crystal; system; functional; remark; tail-group tilt (from surface normal) [°]
bare (111)-oriented rhodium surface; ordered monolayer of the carboxylic acid C12H22O2 (R-COOH → RCOO* + ½ H2, R = undec-10-enyl), surface density 5.36 molecules per nm², 1 in each cell; rev-vdW-DF2; "this kind of calculation missed its lab check; such tilts were far too large"; 7